Relaxed structures from a DFT study of interstitial H in amorphous In-Zn oxide (In:Zn = 2:1)

They can include metastable forms and reference structures, such as a clean host or a free molecule. Learned potentials proposed many of the starting structures, and made any amorphous part.

A periodic cell (In48O96Zn24), relaxed in r2SCAN:
168
Lattice="13.0018 0 0 0 13.0018 0 0 0 13.0018" pbc="T T T"
O 6.806 12.954 0.004
O 3.963 4.05 0.061
O 6.823 5.289 0.074
In 8.865 4.795 0.219
O 4.67 7.431 0.301
Zn 2.698 2.728 0.644
Zn 12.618 3.922 0.64
O 7.778 2.901 0.908
O 2.22 6.203 0.973
In 5.709 3.451 1.111
Zn 0.31 6.716 1.179
O 4.389 1.692 1.309
Zn 6.049 6.506 1.345
O 9.802 12.334 1.299
In 2.92 8.257 1.377
O 11.042 3.139 1.561
O 12.12 10.502 1.587
In 10.767 1.131 1.748
O 0.039 0.747 1.765
In 7.788 12.502 1.823
O 4.735 9.546 1.918
O 12.848 5.163 2.13
Zn 4.599 11.451 2.075
O 9.346 5.105 2.218
O 0.958 8.137 2.448
O 5.001 5.065 2.481
O 3.007 12.399 2.499
O 2.301 3.096 2.624
O 7.082 7.55 2.585
In 2.883 5.202 2.677
Zn 12.436 12.107 2.696
O 10.29 8.308 2.774
O 8.718 1.13 2.873
In 8.428 3.226 3
O 6.017 12.42 3.013
Zn 0.628 1.99 3.147
In 12.211 9.102 3.083
In 3.449 1.346 3.235
O 6.365 2.936 3.244
In 11.235 4.517 3.245
O 3.527 7.334 3.169
Zn 9.067 9.564 3.363
In 8.876 6.741 3.512
In 5.349 8.316 3.551
O 8.341 11.23 3.56
O 11.319 0.441 3.815
Zn 6.199 1.201 4.046
O 0.183 10.886 3.999
In 2.134 11.673 4.216
O 1.639 0.8 4.429
O 12.736 3.259 4.365
In 5.853 4.67 4.391
O 7.888 4.98 4.443
In 1.889 7.904 4.418
O 2.925 9.767 4.428
O 9.959 3.199 4.452
In 9.407 12.847 4.474
O 2.32 5.661 4.728
O 10.56 5.948 4.755
O 4.53 1.67 4.941
O 8.588 8.353 4.946
O 12.83 8.345 5.011
In 6.587 11.398 5.029
O 5.57 6.778 5.077
O 7.411 0.4 5.31
O 5.782 9.416 5.31
In 11.418 2.139 5.616
In 0.901 4.463 5.6
O 4.603 11.887 5.708
Zn 11.507 7.17 5.921
In 9.292 4.58 6.029
In 12.989 10.301 6.046
O 10.976 10.889 5.96
In 7.019 7.81 6.249
O 9.905 0.862 6.251
O 5.081 4.429 6.297
Zn 9.558 9.496 6.295
In 3.859 10.012 6.295
In 3.976 6.229 6.388
O 2.785 7.986 6.433
O 8.192 10.932 6.358
O 1.658 11.628 6.356
In 1.513 0.784 6.535
Zn 4.545 0.631 6.57
O 1.724 2.929 6.612
O 0.006 6 6.74
O 11.092 3.816 6.948
O 8.064 6.065 7.075
O 12.485 0.925 7.176
In 7.98 1.118 7.211
O 8.096 3.25 7.407
O 10.49 8.078 7.352
In 10.902 12.391 7.409
In 1.25 7.361 7.84
O 0.3 9.2 7.752
O 6.034 0.484 7.895
In 6.421 4.776 7.912
O 3.059 1.038 7.98
O 2.686 5.522 7.985
O 7.719 8.729 8.024
O 5.314 6.896 8.138
Zn 7.977 10.945 8.221
In 2.803 3.358 8.325
O 4.618 10.189 8.251
In 12.124 4.961 8.409
O 9.036 12.62 8.393
O 4.955 3.507 8.893
In 8.843 6.988 8.881
O 11.564 11.166 8.938
Zn 12.561 1.89 8.981
In 11.63 8.935 9
Zn 5.376 11.866 8.966
O 0.493 3.604 9.17
O 10.311 5.346 9.382
In 6.136 8.823 9.396
In 9.059 3.614 9.47
O 12.75 6.819 9.509
O 2.431 8.098 9.453
In 5.803 1.758 9.587
O 7.585 5.127 9.636
In 3.743 6.475 9.597
O 10.731 2.15 9.658
Zn 3.291 9.819 9.675
O 7.859 1.862 9.846
O 6.905 10.904 9.809
Zn 9.557 0.63 9.908
O 0.507 0.606 10.148
In 2.646 0.636 10.09
In 0.214 11.486 10.098
O 10.178 8.033 10.2
O 2.336 11.386 10.202
O 4.72 0.105 10.369
O 2.799 2.796 10.379
O 7.457 7.686 10.631
O 12.951 9.437 10.663
O 4.66 8.986 10.831
Zn 1.129 4.033 11.043
O 4.883 5.561 10.972
Zn 4.402 3.666 11.147
O 2.131 5.824 11.096
In 1.145 7.704 11.132
Zn 6.747 5.954 11.226
In 11.223 6.323 11.2
O 8.89 12.909 11.502
Zn 11.093 2.722 11.592
Zn 7.481 11.551 11.599
O 9.238 3.405 11.683
O 5.759 2.265 11.754
O 12.093 4.452 11.766
In 8.94 8.605 11.907
In 7.859 1.744 12.117
O 10.354 10.168 12.092
O 2.578 0.397 12.3
O 0.304 11.655 12.272
In 2.407 11.209 12.387
O 11.322 0.994 12.495
Zn 3.576 5.905 12.546
O 9.576 6.624 12.476
Zn 10.325 12.056 12.499
In 4.769 0.442 12.608
In 0.415 0.779 12.631
O 12.547 7.502 12.579
O 0.999 2.843 12.748
O 2.004 9.161 12.705
In 12.293 9.707 12.711
O 7.409 9.902 12.665
In 5.404 9.355 12.772
O 4.416 11.323 12.97

A periodic cell (HIn48O96Zn24, charge +1), relaxed in r2SCAN:
169
Lattice="13.0018 0 0 0 13.0018 0 0 0 13.0018" pbc="T T T"
O 4.461 11.306 0.006
O 6.825 12.982 0.022
O 3.932 4.024 0.114
O 6.758 5.222 0.113
H 10.023 10.339 0.228
In 8.808 4.798 0.282
O 4.623 7.403 0.296
Zn 2.673 2.718 0.707
Zn 12.599 3.901 0.703
O 7.758 2.898 0.952
O 2.204 6.192 1.008
In 5.68 3.414 1.173
Zn 0.303 6.668 1.236
O 9.763 12.027 1.261
O 4.364 1.66 1.355
Zn 5.966 6.441 1.368
In 2.938 8.242 1.4
O 11.048 3.097 1.635
O 11.949 10.495 1.749
O 0.068 0.714 1.819
In 10.813 1.068 1.82
In 7.748 12.469 1.839
O 4.753 9.492 1.914
Zn 4.596 11.394 2.086
O 12.873 5.122 2.206
O 9.37 5.161 2.245
Zn 9.83 10.335 2.442
O 4.965 5.001 2.539
O 0.961 8.115 2.493
O 7.03 7.471 2.566
O 3.023 12.354 2.565
O 2.265 3.072 2.677
In 2.857 5.18 2.716
O 8.814 1.1 2.753
O 10.292 8.509 2.768
Zn 12.594 12.109 2.852
In 8.427 3.226 3.017
O 6.031 12.345 3.057
Zn 0.599 1.993 3.221
O 3.536 7.297 3.185
In 12.265 9.033 3.235
In 3.404 1.321 3.27
O 6.374 2.879 3.3
In 11.212 4.511 3.285
In 8.901 6.925 3.469
In 5.371 8.282 3.571
O 8.5 11.23 3.551
O 11.333 0.357 3.822
Zn 6.128 1.156 4.093
O 0.305 10.811 4.058
In 2.271 11.642 4.342
O 12.7 3.24 4.449
In 5.866 4.658 4.435
O 7.889 4.973 4.408
O 1.601 0.754 4.468
O 9.935 3.151 4.491
In 1.933 7.876 4.46
O 2.999 9.706 4.472
In 9.394 12.897 4.48
O 10.567 5.968 4.741
O 2.309 5.648 4.773
O 4.475 1.613 4.991
In 6.657 11.33 5.003
O 5.539 6.761 5.133
O 8.608 8.197 5.093
O 12.881 8.301 5.138
O 7.412 0.38 5.299
O 5.827 9.381 5.329
In 0.886 4.465 5.649
In 11.39 2.178 5.748
O 4.603 11.831 5.685
In 9.243 4.59 5.999
Zn 11.472 7.133 5.979
O 11.025 10.842 6.026
Zn 9.574 9.511 6.064
In 0.039 10.292 6.123
O 9.896 0.839 6.282
O 5.077 4.399 6.34
In 7.013 7.777 6.303
In 3.949 9.933 6.328
In 3.956 6.186 6.432
O 8.172 10.866 6.413
O 1.671 11.628 6.437
O 2.78 7.964 6.496
Zn 4.516 0.544 6.607
In 1.468 0.775 6.573
O 1.659 2.908 6.668
O 12.98 5.982 6.812
O 11.015 3.855 7.008
O 8.022 5.994 7.086
In 7.939 1.102 7.212
O 12.444 0.896 7.26
O 10.475 8.034 7.425
O 8.066 3.228 7.472
In 10.85 12.343 7.459
O 6.014 0.442 7.925
In 1.207 7.38 7.853
O 0.277 9.235 7.873
O 3.032 1.015 8.011
In 6.394 4.771 7.977
O 2.624 5.471 7.997
O 5.245 6.856 8.217
O 7.637 8.618 8.177
In 2.799 3.314 8.346
O 4.615 10.157 8.294
Zn 7.955 10.85 8.268
O 8.966 12.599 8.404
In 12.108 4.94 8.471
In 8.959 6.966 8.743
O 4.939 3.483 8.932
Zn 5.39 11.82 9.037
Zn 12.524 1.855 9.065
In 11.565 8.937 9.066
O 11.455 11.168 9.069
O 0.444 3.572 9.235
O 10.305 5.348 9.445
In 9.011 3.644 9.512
O 2.378 8.059 9.497
In 6.027 8.761 9.496
In 5.766 1.721 9.61
In 3.652 6.391 9.621
O 12.659 6.84 9.583
Zn 3.204 9.809 9.639
O 10.693 2.157 9.73
O 7.597 5.262 9.68
Zn 9.481 0.656 9.879
O 7.815 1.887 9.918
O 6.911 10.855 9.883
In 2.615 0.605 10.112
O 2.267 11.368 10.222
In 0.155 11.461 10.175
O 0.461 0.584 10.256
O 10.014 8.077 10.257
O 4.69 0.068 10.399
O 2.763 2.758 10.403
O 12.849 9.425 10.769
O 4.533 9.136 10.905
O 4.806 5.499 10.995
Zn 1.094 3.995 11.089
O 2.062 5.792 11.129
In 1.064 7.658 11.14
O 7.005 7.827 11.141
Zn 4.353 3.61 11.205
Zn 6.657 5.918 11.281
In 11.173 6.318 11.267
O 8.912 12.909 11.512
Zn 11.052 2.748 11.642
Zn 7.482 11.564 11.637
O 9.203 3.431 11.726
O 5.716 2.235 11.787
O 12.06 4.453 11.84
In 8.792 8.508 11.96
In 7.827 1.771 12.148
O 2.578 0.354 12.327
O 10.383 10.109 12.355
In 2.473 11.177 12.382
O 0.283 11.642 12.366
Zn 10.44 12.265 12.437
O 9.534 6.617 12.529
In 4.763 0.421 12.646
O 11.327 1.017 12.609
Zn 3.528 5.867 12.572
In 0.454 0.765 12.687
O 12.524 7.477 12.655
O 0.98 2.826 12.794
O 1.833 9.209 12.836
In 5.523 9.262 12.758
O 7.519 9.999 12.842
In 12.526 9.672 12.906

A periodic cell (HIn48O96Zn24, charge +1), relaxed in HSE06:
169
Lattice="13.0018 0 0 0 13.0018 0 0 0 13.0018" pbc="T T T"
O 4.405 11.325 0.028
O 6.799 12.952 0.017
O 3.944 4.018 0.125
O 6.778 5.275 0.074
H 10.019 10.323 0.227
In 8.794 4.807 0.275
O 4.615 7.441 0.311
Zn 2.656 2.742 0.727
Zn 12.588 3.91 0.717
O 7.699 2.911 0.951
O 2.225 6.185 1.052
In 5.657 3.412 1.207
O 9.678 11.925 1.25
Zn 5.979 6.46 1.343
Zn 0.319 6.675 1.251
O 4.354 1.656 1.374
In 2.916 8.238 1.431
O 11.067 3.091 1.683
O 11.973 10.45 1.699
O 0.092 0.72 1.812
In 10.828 1.077 1.819
In 7.729 12.513 1.849
O 4.723 9.522 1.949
Zn 4.564 11.426 2.142
O 9.35 5.137 2.244
O 12.83 5.141 2.21
O 4.97 5.014 2.546
O 0.975 8.11 2.517
Zn 9.757 10.295 2.459
O 7.037 7.472 2.566
O 2.989 12.364 2.622
O 8.83 1.118 2.714
O 2.259 3.089 2.694
In 2.874 5.191 2.751
O 10.303 8.504 2.776
Zn 12.581 12.061 2.765
In 8.435 3.232 3.017
O 6.019 12.38 3.054
O 3.546 7.332 3.216
In 12.271 9.032 3.219
In 3.369 1.329 3.285
Zn 0.57 1.996 3.252
O 6.397 2.912 3.328
In 11.204 4.515 3.306
In 8.914 6.923 3.464
O 8.449 11.248 3.541
In 5.394 8.276 3.563
O 11.292 0.244 3.714
O 0.271 10.801 4.043
Zn 6.113 1.18 4.107
In 5.889 4.696 4.429
O 7.897 5.026 4.428
In 2.187 11.662 4.367
O 1.585 0.788 4.494
O 9.918 3.179 4.515
O 12.678 3.248 4.51
In 1.939 7.885 4.488
In 9.394 12.889 4.454
O 2.934 9.748 4.554
O 10.569 5.969 4.748
O 2.304 5.651 4.769
O 4.452 1.599 4.984
In 6.673 11.345 4.996
O 5.549 6.772 5.141
O 8.63 8.197 5.071
O 12.883 8.296 5.12
O 7.433 0.407 5.27
O 5.847 9.384 5.29
In 0.906 4.476 5.664
O 4.672 11.819 5.745
In 11.346 2.269 5.842
In 9.222 4.644 6.016
Zn 11.479 7.14 5.996
Zn 9.572 9.498 6.115
In 0.034 10.268 6.116
O 11.046 10.832 6.051
O 9.929 0.827 6.234
O 5.098 4.416 6.319
In 7.054 7.751 6.266
In 4.004 9.924 6.318
O 8.22 10.937 6.361
O 1.577 11.687 6.432
In 3.998 6.2 6.471
O 2.803 7.938 6.502
Zn 4.512 0.549 6.616
In 1.434 0.811 6.589
O 1.662 2.933 6.698
O 12.991 5.969 6.831
O 10.942 3.91 7.074
In 7.96 1.086 7.174
O 8.022 6.01 7.163
O 12.422 0.958 7.279
O 8.074 3.188 7.441
O 10.472 8.049 7.433
In 10.885 12.355 7.434
O 0.303 9.191 7.844
O 6.038 0.458 7.921
In 1.242 7.356 7.864
O 3.008 1.008 8.011
In 6.405 4.696 7.952
O 2.657 5.473 8.018
O 7.653 8.701 8.052
O 5.251 6.857 8.229
Zn 7.981 10.879 8.217
O 4.609 10.149 8.295
In 2.811 3.316 8.357
O 9.013 12.625 8.375
In 12.072 4.986 8.501
O 4.922 3.44 8.907
In 8.853 7.009 8.876
In 11.598 8.934 9.033
O 11.522 11.172 9.028
Zn 5.394 11.831 9.011
Zn 12.524 1.872 9.104
O 0.393 3.607 9.254
In 6.085 8.776 9.419
In 9.037 3.601 9.503
O 10.262 5.37 9.489
O 2.399 8.053 9.519
In 5.782 1.715 9.607
In 3.679 6.405 9.633
O 12.69 6.829 9.582
O 7.527 5.02 9.67
Zn 3.261 9.787 9.694
O 10.683 2.141 9.762
O 6.926 10.871 9.827
Zn 9.455 0.637 9.897
O 7.815 1.864 9.945
In 2.622 0.608 10.114
In 0.185 11.459 10.165
O 0.48 0.577 10.259
O 10.13 8.082 10.268
O 2.29 11.349 10.256
O 4.685 0.074 10.388
O 2.748 2.762 10.397
O 7.4 7.591 10.598
O 12.883 9.428 10.756
O 4.661 9.058 10.888
O 4.8 5.503 11.009
Zn 1.082 4.014 11.09
In 1.065 7.65 11.13
Zn 4.345 3.608 11.207
O 2.074 5.806 11.155
Zn 6.675 5.857 11.207
In 11.182 6.322 11.276
O 8.892 12.895 11.532
Zn 7.475 11.535 11.613
Zn 11.03 2.751 11.667
O 5.697 2.215 11.775
O 9.189 3.407 11.764
O 12.041 4.46 11.861
In 8.811 8.466 11.889
In 7.797 1.773 12.152
O 2.57 0.363 12.33
O 10.354 10.08 12.351
In 2.417 11.208 12.411
O 0.263 11.653 12.353
O 9.549 6.62 12.541
Zn 10.406 12.253 12.473
In 4.748 0.434 12.646
O 11.313 1.002 12.647
Zn 3.534 5.87 12.592
O 12.55 7.476 12.649
In 0.445 0.777 12.688
O 7.42 9.842 12.656
O 0.968 2.828 12.797
In 5.391 9.356 12.824
O 1.861 9.226 12.856
In 12.507 9.659 12.862

A periodic cell (HIn48O96Zn24, charge +1), relaxed in r2SCAN:
169
Lattice="13.0018 0 0 0 13.0018 0 0 0 13.0018" pbc="T T T"
O 4.393 11.312 0.002
O 6.808 12.942 0.035
O 3.957 4.022 0.082
O 6.798 5.236 0.077
In 8.837 4.773 0.259
O 4.619 7.408 0.304
Zn 2.675 2.727 0.633
Zn 12.541 3.903 0.651
O 7.745 2.857 0.955
O 2.201 6.183 1.003
In 5.684 3.398 1.151
Zn 0.309 6.684 1.229
O 9.794 12.32 1.218
O 4.349 1.649 1.334
Zn 5.98 6.439 1.331
In 2.906 8.236 1.406
O 10.993 3.11 1.613
H 10.472 7.874 1.658
O 11.918 10.46 1.699
O 0.059 0.853 1.843
In 10.826 1.074 1.835
O 4.692 9.514 1.941
Zn 9.935 10.431 1.887
In 7.773 12.555 1.873
O 12.814 5.128 2.145
Zn 4.595 11.427 2.071
O 9.308 5.141 2.244
O 4.988 5.001 2.507
O 0.976 8.11 2.506
O 10.289 8.329 2.499
O 2.31 3.127 2.63
O 6.987 7.467 2.569
O 3.012 12.336 2.609
In 2.888 5.206 2.715
O 8.813 1.097 2.9
In 8.414 3.189 3.032
Zn 0.602 2.259 3.113
O 6.035 12.317 3.066
In 3.344 1.325 3.223
O 3.528 7.281 3.184
In 12.381 9.219 3.205
O 6.353 2.876 3.319
In 11.176 4.552 3.267
O 8.628 11.141 3.333
Zn 12.94 12.585 3.35
In 8.8 6.839 3.495
In 5.339 8.28 3.573
O 11.339 0.528 3.954
Zn 6.101 1.16 4.122
O 0.43 10.908 4.06
O 1.471 0.766 4.386
O 12.68 3.332 4.426
In 5.855 4.671 4.415
O 9.92 3.229 4.487
O 7.87 5.008 4.459
In 1.915 7.843 4.483
O 3.034 9.634 4.518
In 2.492 11.63 4.473
In 9.434 12.7 4.515
O 10.548 6.002 4.733
O 2.29 5.649 4.774
In 6.641 11.307 4.945
O 4.394 1.523 4.965
O 8.649 8.231 5.013
O 5.536 6.766 5.139
O 12.831 8.379 5.071
O 7.371 0.319 5.28
O 5.863 9.37 5.327
In 11.35 2.148 5.641
In 0.839 4.505 5.678
O 4.51 11.77 5.671
O 11.044 10.932 5.926
In 9.264 4.612 6.034
Zn 11.448 7.189 5.954
Zn 9.616 9.513 6.066
In 0.057 10.35 6.115
O 9.852 0.827 6.252
O 5.075 4.376 6.317
In 7.083 7.745 6.255
O 8.253 10.938 6.271
In 4.004 9.811 6.374
In 1.443 0.839 6.528
In 3.966 6.164 6.452
O 2.779 7.927 6.519
O 1.652 11.71 6.463
Zn 4.469 0.504 6.617
O 1.702 2.947 6.62
O 12.954 6.039 6.8
O 11.045 3.841 6.982
O 12.427 0.941 7.211
In 7.929 1.073 7.172
O 8.052 6.023 7.151
O 8.062 3.204 7.423
O 10.467 8.124 7.375
In 10.869 12.385 7.435
O 0.308 9.235 7.822
O 5.992 0.434 7.896
In 6.401 4.723 7.945
In 1.217 7.367 7.9
O 3.009 1.034 7.996
O 2.638 5.485 8.026
O 7.676 8.725 8.046
O 5.274 6.858 8.197
Zn 7.994 10.832 8.164
O 4.634 10.149 8.316
In 2.776 3.326 8.354
O 8.969 12.563 8.371
In 12.076 4.963 8.459
O 4.919 3.473 8.928
In 8.826 6.995 8.918
Zn 12.522 1.872 9.023
In 11.59 8.939 9.01
O 11.5 11.172 8.997
Zn 5.419 11.828 9.024
O 0.444 3.591 9.197
O 10.269 5.358 9.444
In 6.113 8.782 9.443
In 9.031 3.589 9.479
O 2.398 8.09 9.518
In 5.774 1.72 9.592
In 3.695 6.444 9.632
O 12.702 6.831 9.559
O 10.682 2.12 9.686
O 7.548 5.072 9.671
Zn 3.273 9.808 9.72
O 6.939 10.858 9.816
Zn 9.477 0.604 9.864
O 7.82 1.837 9.887
In 2.613 0.609 10.102
In 0.18 11.468 10.133
O 0.473 0.582 10.191
O 10.142 8.071 10.263
O 2.296 11.359 10.252
O 4.69 0.069 10.387
O 2.758 2.766 10.411
O 7.436 7.627 10.658
O 12.863 9.435 10.725
O 4.641 8.996 10.88
O 4.834 5.531 11.002
Zn 1.089 4.014 11.065
O 2.076 5.807 11.127
Zn 4.379 3.63 11.163
Zn 6.703 5.889 11.236
In 1.089 7.686 11.166
In 11.184 6.323 11.251
O 8.887 12.868 11.489
Zn 11.05 2.697 11.611
Zn 7.477 11.522 11.615
O 9.205 3.39 11.718
O 5.728 2.227 11.774
O 12.041 4.438 11.788
In 8.88 8.566 11.945
In 7.837 1.728 12.134
O 2.547 0.371 12.334
O 0.243 11.64 12.34
In 2.379 11.198 12.426
Zn 10.397 12.126 12.412
O 11.326 0.981 12.539
In 4.757 0.421 12.617
Zn 3.53 5.869 12.565
O 9.593 6.648 12.604
O 12.517 7.482 12.646
O 10.253 10.095 12.567
In 0.413 0.774 12.683
O 7.381 9.883 12.691
O 0.962 2.842 12.775
O 1.878 9.18 12.794
In 5.386 9.33 12.817
In 12.335 9.683 12.798

A periodic cell (HIn48O96Zn24, charge +1), relaxed in HSE06:
169
Lattice="13.0018 0 0 0 13.0018 0 0 0 13.0018" pbc="T T T"
O 4.373 11.314 0.024
O 3.968 4.017 0.103
O 6.804 5.256 0.052
O 6.778 12.945 0.063
In 8.82 4.815 0.239
O 4.638 7.418 0.296
Zn 2.656 2.749 0.648
Zn 12.524 3.902 0.646
O 7.695 2.875 0.952
O 2.226 6.176 1.03
In 5.66 3.383 1.194
Zn 0.334 6.7 1.22
Zn 5.991 6.436 1.318
O 9.783 12.251 1.262
O 4.327 1.643 1.35
In 2.941 8.226 1.402
O 11.831 10.338 1.636
O 11.022 3.074 1.653
H 10.419 7.94 1.669
In 10.839 1.043 1.822
O 0.066 0.851 1.851
O 4.712 9.511 1.948
In 7.764 12.564 1.874
O 12.762 5.157 2.112
Zn 9.913 10.427 2.111
Zn 4.588 11.426 2.096
O 9.302 5.122 2.224
O 4.998 4.995 2.527
O 1.032 8.117 2.498
O 10.227 8.339 2.529
O 2.306 3.143 2.641
O 6.998 7.442 2.575
In 2.914 5.216 2.73
O 3.026 12.341 2.68
O 8.813 1.115 2.853
In 8.421 3.201 3.007
Zn 0.578 2.299 3.106
O 6.053 12.31 3.079
In 3.313 1.336 3.238
O 3.558 7.297 3.195
In 12.474 9.25 3.171
O 6.376 2.889 3.346
In 11.169 4.552 3.262
O 8.607 11.196 3.42
Zn 12.967 12.657 3.427
In 8.812 6.834 3.495
In 5.375 8.269 3.564
O 11.323 0.563 3.953
O 0.426 10.934 4.046
Zn 6.089 1.163 4.131
O 1.453 0.806 4.403
O 12.672 3.362 4.444
In 5.887 4.695 4.42
O 9.903 3.234 4.484
O 7.887 5.029 4.454
In 1.944 7.832 4.49
In 2.501 11.636 4.522
In 9.41 12.805 4.503
O 2.992 9.644 4.577
O 10.55 5.998 4.718
O 2.288 5.649 4.753
O 4.379 1.499 4.961
O 8.655 8.234 5.003
O 12.859 8.385 5.028
In 6.665 11.317 4.957
O 5.557 6.78 5.16
O 7.376 0.338 5.293
O 5.88 9.378 5.291
In 11.335 2.185 5.655
In 0.866 4.508 5.677
O 4.514 11.751 5.697
Zn 11.475 7.193 5.926
O 11.063 10.94 5.931
In 9.263 4.621 6.026
Zn 9.618 9.53 6.062
In 0.054 10.338 6.104
In 7.115 7.747 6.245
O 9.853 0.846 6.258
O 5.106 4.389 6.305
O 8.231 10.925 6.309
In 4.051 9.779 6.364
O 1.591 11.749 6.45
In 1.416 0.861 6.54
In 4.005 6.164 6.481
O 2.808 7.894 6.521
Zn 4.467 0.495 6.628
O 1.704 2.956 6.633
O 12.972 6.026 6.794
O 11.024 3.862 6.98
O 8.058 6.015 7.148
O 12.407 0.97 7.208
In 7.932 1.078 7.185
O 10.494 8.142 7.34
O 8.065 3.197 7.433
In 10.876 12.391 7.418
O 0.318 9.193 7.779
O 6.002 0.428 7.906
In 6.412 4.701 7.946
In 1.232 7.348 7.894
O 2.987 1.027 7.995
O 2.649 5.458 8.018
O 7.661 8.693 8.047
O 5.264 6.819 8.225
Zn 8.001 10.845 8.188
O 4.642 10.128 8.305
In 2.79 3.308 8.352
In 12.072 4.966 8.449
O 8.996 12.585 8.373
O 4.925 3.445 8.904
In 8.816 6.972 8.915
O 11.554 11.163 8.942
Zn 12.502 1.869 9.043
In 11.605 8.931 8.98
Zn 5.411 11.815 9.037
O 0.415 3.592 9.199
O 10.27 5.343 9.441
In 6.119 8.783 9.446
In 9.028 3.589 9.495
O 12.716 6.812 9.549
O 2.414 8.056 9.513
In 5.761 1.704 9.594
In 3.68 6.4 9.627
O 10.662 2.121 9.713
O 7.552 5.069 9.659
Zn 3.275 9.784 9.704
O 6.947 10.862 9.819
Zn 9.436 0.616 9.889
O 7.795 1.862 9.904
In 2.602 0.602 10.104
In 0.184 11.464 10.13
O 0.471 0.566 10.191
O 10.155 8.038 10.211
O 2.293 11.344 10.235
O 4.67 0.064 10.383
O 2.755 2.757 10.396
O 7.445 7.627 10.637
O 12.894 9.421 10.682
O 4.671 9.044 10.881
O 4.819 5.509 10.997
Zn 1.067 4.01 11.059
O 2.074 5.805 11.141
Zn 4.367 3.612 11.181
Zn 6.685 5.897 11.213
In 11.193 6.318 11.233
In 1.103 7.686 11.16
O 8.847 12.923 11.532
Zn 11.022 2.683 11.634
Zn 7.476 11.526 11.633
O 9.185 3.396 11.743
O 5.696 2.194 11.765
O 12.021 4.433 11.791
In 8.895 8.581 11.885
In 7.793 1.754 12.145
O 2.536 0.342 12.324
O 10.278 10.146 12.272
O 0.26 11.607 12.337
In 2.382 11.163 12.392
Zn 10.35 12.117 12.428
In 4.732 0.413 12.629
O 11.329 0.956 12.57
Zn 3.537 5.865 12.57
O 9.604 6.673 12.575
O 12.528 7.493 12.622
In 0.416 0.744 12.701
In 12.264 9.674 12.714
O 7.388 9.862 12.674
O 0.949 2.818 12.774
O 1.955 9.142 12.76
In 5.389 9.346 12.82
